DFT results

compound  symmetry  case  theory  remark  result
face-centered cubic Pb  -  monocrystalline with (111) top facet, current flow in the plane of that facet and normal to [10-1], zero surface specularity  r2SCAN + a Boltzmann size-effect model  the phonons aren't converged; the lattice has imaginary phonons at 295 K in one or more functionals  electrical resistivity as a 5 nm thin film at 295 K 26.5 uOhm cm; electrical resistivity as a 10 nm thin film at 295 K 21.9 uOhm cm; electrical resistivity as a 20 nm thin film at 295 K 19.7 uOhm cm
β-LiAl  Fd-3m  (111) top surface, current in that plane and perpendicular to [10-1], single crystal with fully diffuse surfaces  r2SCAN + a Boltzmann size-effect model  not checked against measurements; its bulk resistivity comes from a calculation that missed its lab check  electrical resistivity as a 5 nm thin film at 295 K 77.2 uOhm cm; electrical resistivity as a 10 nm thin film at 295 K 59.4 uOhm cm; electrical resistivity as a 20 nm thin film at 295 K 49.2 uOhm cm
tetragonal Mo₅Si₃  -  (001)-oriented single crystal, current direction [100], completely diffuse boundary scattering at the surfaces  r2SCAN + a Boltzmann size-effect model  not checked against measurements; its bulk resistivity comes from a calculation that missed its lab check  electrical resistivity as a 5 nm thin film at 295 K 52.1 uOhm cm; electrical resistivity as a 10 nm thin film at 295 K 45.6 uOhm cm; electrical resistivity as a 20 nm thin film at 295 K 42.4 uOhm cm
NaCl-type LuS  -  (001)-oriented single crystal, current direction [110], completely diffuse boundary scattering at the surfaces  r2SCAN + a Boltzmann size-effect model  not checked against measurements; its bulk resistivity comes from a calculation that missed its lab check; the phonons aren't converged  electrical resistivity as a 5 nm thin film at 295 K 32.2 uOhm cm; electrical resistivity as a 10 nm thin film at 295 K 29.1 uOhm cm; electrical resistivity as a 20 nm thin film at 295 K 27.6 uOhm cm
Ta₂N  P-3m1  orientation-averaged, single crystal, diffuse surface scattering (p = 0)  PBEsol + a Boltzmann size-effect model  not checked against measurements; its bulk resistivity comes from a calculation that missed its lab check  electrical resistivity as a 5 nm thin film at 295 K 25.0 uOhm cm; electrical resistivity as a 10 nm thin film at 295 K 19.9 uOhm cm; electrical resistivity as a 20 nm thin film at 295 K 17.2 uOhm cm; electrical resistivity as a 50 nm thin film at 295 K 15.7 uOhm cm
D022 HfAl₃  -  J ∥ [1-11] on (110), single crystal, diffuse surfaces with p = 0, Strukturbericht D0_22  r2SCAN + a Boltzmann size-effect model  not checked against measurements; its bulk resistivity comes from a calculation that missed its lab check  electrical resistivity as a 5 nm thin film at 295 K 19.7 uOhm cm; electrical resistivity as a 10 nm thin film at 295 K 15.1 uOhm cm; electrical resistivity as a 20 nm thin film at 295 K 12.5 uOhm cm
L10 ZnPd  -  (101)-oriented single crystal, current direction [010], completely diffuse boundary scattering at the surfaces  r2SCAN + a Boltzmann size-effect model  not checked against measurements; its bulk resistivity comes from a calculation that missed its lab check  electrical resistivity as a 5 nm thin film at 295 K 16.0 uOhm cm; electrical resistivity as a 10 nm thin film at 295 K 11.4 uOhm cm; electrical resistivity as a 20 nm thin film at 295 K 8.58 uOhm cm
alpha-Cr₂Ti  -  (111)-oriented single crystal, current direction [10-1], completely diffuse boundary scattering at the surfaces  r2SCAN + a Boltzmann size-effect model  not checked against measurements; its bulk resistivity comes from a calculation that missed its lab check  electrical resistivity as a 5 nm thin film at 295 K 26.0 uOhm cm; electrical resistivity as a 10 nm thin film at 295 K 20.2 uOhm cm; electrical resistivity as a 20 nm thin film at 295 K 17.1 uOhm cm
Rh  Fm-3m  (001) top surface, current along [110], single crystal with fully diffuse surfaces  r2SCAN + a Boltzmann size-effect model  -  electrical resistivity as a 5 nm thin film at 295 K 8.14 uOhm cm; electrical resistivity as a 10 nm thin film at 295 K 6.33 uOhm cm; electrical resistivity as a 20 nm thin film at 295 K 5.37 uOhm cm
MoP  P-6m2  averaged over orientations, single crystal with fully diffuse surfaces  r2SCAN with spin–orbit coupling + a Boltzmann size-effect model  not checked against measurements; its bulk resistivity comes from a calculation that missed its lab check  electrical resistivity as a 5 nm thin film at 295 K 22.3 uOhm cm; electrical resistivity as a 10 nm thin film at 295 K 16.9 uOhm cm; electrical resistivity as a 20 nm thin film at 295 K 14.0 uOhm cm; electrical resistivity as a 50 nm thin film at 295 K 12.3 uOhm cm
V₃B₄  Immm  monocrystalline with (101) top facet, current flow in the plane of that facet and normal to [010], zero surface specularity  r2SCAN + a Boltzmann size-effect model  not checked against measurements; its bulk resistivity comes from a calculation that missed its lab check  electrical resistivity as a 5 nm thin film at 295 K 20.5 uOhm cm; electrical resistivity as a 10 nm thin film at 295 K 15.5 uOhm cm; electrical resistivity as a 20 nm thin film at 295 K 12.9 uOhm cm
L12 Rh₃Hf  -  (001)-oriented single crystal, current direction [100], completely diffuse boundary scattering at the surfaces  r2SCAN + a Boltzmann size-effect model  not checked against measurements; its bulk resistivity comes from a calculation that missed its lab check  electrical resistivity as a 5 nm thin film at 295 K 17.7 uOhm cm; electrical resistivity as a 10 nm thin film at 295 K 14.5 uOhm cm; electrical resistivity as a 20 nm thin film at 295 K 12.8 uOhm cm
Cu2As  P4/nmm  (110) top surface, current in that plane and perpendicular to [1-10], single crystal with fully diffuse surfaces  r2SCAN + a Boltzmann size-effect model  not checked against measurements; its bulk resistivity comes from a calculation that missed its lab check  electrical resistivity as a 5 nm thin film at 295 K 31.8 uOhm cm; electrical resistivity as a 10 nm thin film at 295 K 24.7 uOhm cm; electrical resistivity as a 20 nm thin film at 295 K 20.9 uOhm cm
WAlB  Cmcm  (101) top surface, current along [10-1], single crystal with fully diffuse surfaces  r2SCAN + a Boltzmann size-effect model  not checked against measurements; its bulk resistivity comes from a calculation that missed its lab check  electrical resistivity as a 5 nm thin film at 295 K 32.5 uOhm cm; electrical resistivity as a 10 nm thin film at 295 K 24.8 uOhm cm; electrical resistivity as a 20 nm thin film at 295 K 20.4 uOhm cm
fcc Ir  Fm-3m  (001) top surface, current along [110], single crystal with fully diffuse surfaces  r2SCAN + a Boltzmann size-effect model  -  electrical resistivity as a 5 nm thin film at 295 K 8.36 uOhm cm; electrical resistivity as a 10 nm thin film at 295 K 6.59 uOhm cm; electrical resistivity as a 20 nm thin film at 295 K 5.60 uOhm cm
L21 AlScNi₂  -  monocrystalline with (111) top facet, current flow in the plane of that facet and normal to [10-1], zero surface specularity  r2SCAN + a Boltzmann size-effect model  not checked against measurements; its bulk resistivity comes from a calculation that missed its lab check  electrical resistivity as a 5 nm thin film at 295 K 28.2 uOhm cm; electrical resistivity as a 10 nm thin film at 295 K 20.4 uOhm cm; electrical resistivity as a 20 nm thin film at 295 K 16.7 uOhm cm
LiRhIn2  Fm-3m  (110) top surface, current along [1-10], single crystal with fully diffuse surfaces  r2SCAN + a Boltzmann size-effect model  not checked against measurements; its bulk resistivity comes from a calculation that missed its lab check  electrical resistivity as a 5 nm thin film at 295 K 14.6 uOhm cm; electrical resistivity as a 10 nm thin film at 295 K 11.8 uOhm cm; electrical resistivity as a 20 nm thin film at 295 K 10.2 uOhm cm
Rh₃Nb  P6₃/mmc  (11-20)-oriented single crystal, current direction [0001], completely diffuse boundary scattering at the surfaces  r2SCAN + a Boltzmann size-effect model  not checked against measurements; its bulk resistivity comes from a calculation that missed its lab check  electrical resistivity as a 5 nm thin film at 295 K 15.0 uOhm cm; electrical resistivity as a 10 nm thin film at 295 K 12.8 uOhm cm; electrical resistivity as a 20 nm thin film at 295 K 11.6 uOhm cm
A15 Mo₃Ge  -  (111)-oriented single crystal, current direction [10-1], completely diffuse boundary scattering at the surfaces  r2SCAN + a Boltzmann size-effect model  not checked against measurements; its bulk resistivity comes from a calculation that missed its lab check  electrical resistivity as a 5 nm thin film at 295 K 23.4 uOhm cm; electrical resistivity as a 10 nm thin film at 295 K 19.2 uOhm cm; electrical resistivity as a 20 nm thin film at 295 K 17.1 uOhm cm